With r2SCAN meta-GGA, we obtain for Sc5Sn2Sb in I4/mcm a Sc spin moment magnitude (with SOC) of 0.29 μB and a net μ_spin (SOC) of 2.38 μB per formula unit.
With r2SCAN+U, we obtain for MnNpO4(OH)2 in P-1 a Mn spin moment magnitude (with SOC) of 3.28 μB, a Np spin moment magnitude (with SOC) of 0.24 μB and a net μ_spin (SOC) of 3.99 μB per formula unit.
Calculations on Y2FeIr4P3 in P-4m2 with r2SCAN meta-GGA yield a Fe spin moment magnitude (with SOC) of 2.74 μB.
With r2SCAN+rVV10, we obtain for Rb2CaEuBi2 in P-4m2 a Eu spin moment magnitude (with SOC) of 6.91 μB.
Calculations on Cs2RbCmF6 in Fm-3m with r2SCAN meta-GGA yield a magnitude of the Cm spin magnetic moment with spin-orbit coupling of 6.16 μB and a net μ_spin (SOC) of 6.83 μB per formula unit.
With r2SCAN+U, we obtain for Ag2NpO4 in C2/m a Np spin moment magnitude (with SOC) of 0.87 μB.
Calculations on Rb2PuBr2Cl4 in C2/m with r2SCAN+U yield a Pu spin moment magnitude (with SOC) of 3.69 μB and a net μ_spin (SOC) of 3.85 μB per formula unit.
With r2SCAN+U, we obtain for Sr2TaMoO6 in I4/m a Mo spin moment magnitude (with SOC) of 1.65 μB.
With r2SCAN meta-GGA, we obtain for Na2U2VS6 in C2/m a U spin moment magnitude (with SOC) of 1.87 μB, a V spin moment magnitude (with SOC) of 2.27 μB and a net μ_spin (SOC) of 6.77 μB per formula unit.
With r2SCAN+rVV10, we obtain for Mn2IrS6 in P-1 a Mn spin moment magnitude (with SOC) of 2.91 μB.
Calculations on Co4Ir3 in Immm with r2SCAN meta-GGA yield a Co spin moment magnitude (with SOC) of 1.99 μB.
With r2SCAN+U, we obtain for Tl3CeBr6 in P2_1/c a Ce spin moment magnitude (with SOC) of 1.00 μB and a net μ_spin (SOC) of 0.99 μB per formula unit.
With r2SCAN meta-GGA, we obtain for Li4ScPu3Se8 in R-3m a Pu spin moment magnitude (with SOC) of 4.63 μB and a net μ_spin (SOC) of 14.56 μB per formula unit.
With r2SCAN meta-GGA, we obtain for URh2Ge2 in P4/nmm a U spin moment magnitude (with SOC) of 2.25 μB.
With r2SCAN meta-GGA, we obtain for MgNiIr2B in P4/mmm a Ni spin moment magnitude (with SOC) of 0.58 μB, an Ir spin moment magnitude (with SOC) of 0.18 μB and a net μ_spin (SOC) of 0.95 μB per formula unit.
Calculations on La3CoTe in P6_3/m with r2SCAN+rVV10 yield a Co spin moment magnitude (with SOC) of 1.41 μB and a net μ_spin (SOC) of 2.84 μB per formula unit.
With r2SCAN meta-GGA, we obtain for CrRuIr4 in C2/m a Cr spin moment magnitude (with SOC) of 2.40 μB and a Ru spin moment magnitude (with SOC) of 0.28 μB.
Calculations on TlMn2Br6 in P-31m with r2SCAN+U+rVV10 yield a Mn spin moment magnitude (with SOC) of 4.48 μB.
With r2SCAN meta-GGA, we obtain for AuCrS2 in R3m a Cr spin moment magnitude (with SOC) of 2.74 μB.
Calculations on CaPaWO6 in P-31c with r2SCAN meta-GGA yield a Pa spin moment magnitude (with SOC) of 0.14 μB, a W spin moment magnitude (with SOC) of 0.34 μB and a net μ_spin (SOC) of 0.93 μB per formula unit.
With r2SCAN meta-GGA, we obtain for PaPuO4 in I4_1/amd a Pa spin moment magnitude (with SOC) of 0.17 μB, a Pu spin moment magnitude (with SOC) of 4.10 μB and a net μ_spin (SOC) of 4.80 μB per formula unit.
Calculations on GdAtCl2 in C2/m with r2SCAN+rVV10 yield a Gd spin moment magnitude (with SOC) of 6.92 μB.
With r2SCAN meta-GGA, we obtain for cubic Laves phase NpOs2 a Np spin moment magnitude (with SOC) of 3.16 μB, an Os spin moment magnitude (with SOC) of 0.27 μB and a net μ_spin (SOC) of 2.96 μB per formula unit.
With r2SCAN meta-GGA, we obtain for KPuTiO6 in P-31c a Pu spin moment magnitude (with SOC) of 1.05 μB.